Computed values

Within DFT-HSE06, triclinic ordered Hf0.5Zr0.5Pb2 [P-1] is found to have an E_form of 0.0 eV per atom.
tetragonal Sc3Ru2Al [P4/mmm] was studied in DFT-PBEsol, where its single-crystal elastic constant C33 equals 155.6 GPa, its single-crystal elastic constant C44 equals 59.12 GPa, its Poisson's ratio (Voigt–Reuss–Hill average) equals 0.293, its isotropic aggregate VP equals 5.770 km/s, its isotropic aggregate VS equals 3.120 km/s and its Debye characteristic temperature from elastic data equals 403.5 K.
tetragonal RbLi2VO4 [I-42m] (on the lattice of KLi2VO4) was studied in LMBJ, where its computed band-gap energy equals 4.7 eV.
Within MACE-MPA-0 (machine-learned potential), rhombohedral Pb3SnO6 [R-3] is found to have an E_form of -1.3 eV per atom.